Computed values

Gd2NpN4 (space group Pbam, no. 55) / r2SCAN meta-GGA / VB1–VB2 splitting in the spin channel of the VBM 0.00 eV
C19H16N2 (space group P-1, no. 2) / r2SCAN+rVV10 / average Bader volume of C 10.3 Å3 / average Bader volume of H 6.7 Å3 / average Bader volume of N 14.5 Å3
BiPt2O6 (space group P-31m, no. 162) / r2SCAN meta-GGA / DOS at EF 0.23 per eV per atom
ScHfIr (space group Pnma, no. 62) / r2SCAN meta-GGA / Vzz(Sc) -1.58 ×10²¹ V/m² / asymmetry parameter of the electric field gradient at Sc 0.15 / Sc quadrupolar coupling constant CQ (absolute value) 8.42 MHz / highest ν_NQR(Sc) 1.80 MHz / Vzz(Hf) 6.58 ×10²¹ V/m² / asymmetry parameter of the electric field gradient at Hf 0.77
Pd2TiSb (space group P4/mmm, no. 123) / r2SCAN meta-GGA / average Bader volume of Pd 17.9 Å3 / average Bader volume of Ti 10.4 Å3 / average Bader volume of Sb 20.4 Å3
Cs4SmTb3Se8 (space group R-3m, no. 166) / r2SCAN+rVV10 shifted to the HSE06 gap (remark: 4f levels left out) / calculated onset–gap separation (E_onset − E_gap) 0.64 eV / threshold energy for direct absorption of 10 per micrometer 3.30 eV / linear absorption coefficient (direct transitions, 589 nm) 0.00 per μm / theoretical maximum power conversion efficiency of a 0.5 μm thick solar cell from direct absorption 2.4 %
Sr2Rh2Sn3 (space group C2/m, no. 12) / r2SCAN meta-GGA / bulk resistivity times mean free path along the axis where the product is largest 31.8 ×10⁻¹⁶ Ω m²
Mn2Ni9Ge (space group P4/mmm) / r2SCAN meta-GGA / calculated VBM–CBM gap 0.00 eV